Calculated properties

Compound  Space group  System  Functional  Remark  Result
Ti6CSe2  C2/m  -2.4% biaxial strain in the (001) plane  DFT (r2SCAN)  -  atomic volume 14.5 Å³ per atom
Au2AgCu2Zn2  C2/m  -  DFT (r2SCAN)  -  atomic volume 14.7 Å³ per atom
Sc-Mn-Ag compound Sc3Mn2Ag  P4/mmm  -  DFT (r2SCAN)  doubtful: it relaxed to a cell whose proportions differ from the given one's by over 8%  bulk modulus 68 GPa
BaIn2O4 (barium indium oxide)  R-3m  on the lattice of BaBi2O4  r²SCAN+D3(BJ)  -  bulk modulus 35 GPa
TiPdGe (titanium palladium germanide)  Pnma  -  DFT (PBEsol)  -  heat of formation -0.79 eV/atom
ZrHf2S (zirconium hafnium sulfide)  Cmcm  -  hybrid DFT (HSE06)  -  density of states within about 0.2 eV of the Fermi energy 0.365 states/eV per atom; Voigt–Reuss–Hill shear modulus 64.59 GPa; E_VRH 166.2 GPa; ν_VRH 0.287; isotropic aggregate VP 4.540 km s⁻¹; shear sound speed (polycrystalline) 2.482 km s⁻¹
NbRhAl5  P4/mmm  -  SOGGA  without LO-TO splitting  highest optical phonon frequency at Γ 374 cm^-1
La2NiO4  I4/mmm  +2% biaxial strain in the (001) plane  DFT (LDA)  -  net magnetic moment μ 0.13 μB/atom